At the DFT-r2SCAN level, CaCoN3 in C2/m shows a bulk modulus B of 61 GPa. According to DFT-r2SCAN, Mn6Si2B in P-62m has a bulk modulus B of 133 GPa. At the DFT-r2SCAN level, Y2RhCuGa4 in Amm2, no. 38 shows a bulk modulus B of 103 GPa. At the DFT-r2SCAN level, Ba3Ta2O7 in I4/mmm, no. 139 shows a bulk modulus B of 148 GPa. According to r2SCAN+U, BaTi3(BO3)4 in C2, no. 5 has a bulk modulus B of 149 GPa. At the DFT-r2SCAN level, ScHfCu2Ge2 in P3m1, no. 156 shows a bulk modulus B of 125 GPa. According to DFT-r2SCAN, TiNbMo6 in Amm2, no. 38 has a bulk modulus B of 239 GPa. According to DFT-r2SCAN, Mg8AgAu2 in Immm, no. 71 has a bulk modulus B of 60 GPa. At the DFT-r2SCAN level, YTiAu4 in P4/mmm, no. 123 shows a bulk modulus B of 131 GPa. At the r2SCAN+rVV10 level, Ba2GeSb4S10 in P4_2/mbc, no. 135 shows a bulk modulus B of 26 GPa. At the r2SCAN+rVV10 level, NiAuBi3 in P2_1/m, no. 11 shows a bulk modulus B of 60 GPa. According to DFT-r2SCAN, Nb2Al in P4_2/mnm, no. 136 has a bulk modulus B of 167 GPa. At the DFT-r2SCAN level, Y3Ga4Si2 in C2/m, no. 12 shows a bulk modulus B of 90 GPa. According to DFT-r2SCAN, SrF3 in P2_1/m, no. 11 has a bulk modulus B of 66 GPa. According to DFT-r2SCAN, BeCl2 in I41/acd has a bulk modulus B of 10 GPa. According to DFT-r2SCAN, TiTa3W4 in Immm, no. 71 has a bulk modulus B of 238 GPa. According to r2SCAN+rVV10, AgZnTe2 in I-42d, no. 122 has a bulk modulus B of 50 GPa. At the DFT-r2SCAN level, ScIrGa4Al in P4/mmm, no. 123 shows a bulk modulus B of 110 GPa. According to r2SCAN+U, Zn3Fe3(AsO4)4 in P2_1/c, no. 14 has a bulk modulus B of 65 GPa. According to DFT-r2SCAN, Sr2Pt2In3Sn in Cm, no. 8 has a bulk modulus B of 60 GPa. According to DFT-r2SCAN, Ba2Au3ZnGa4 in P-4m2 has a bulk modulus B of 66 GPa. According to DFT-r2SCAN, Fe3Ni3Si2 in Pmmm, no. 47 has a bulk modulus B of 201 GPa. At the DFT-r2SCAN level, NiMn5S8 in F-43m shows a bulk modulus B of 74 GPa. At the DFT-r2SCAN level, Ca4MgAl2Si3O14 in P1, no. 1 shows a bulk modulus B of 100 GPa.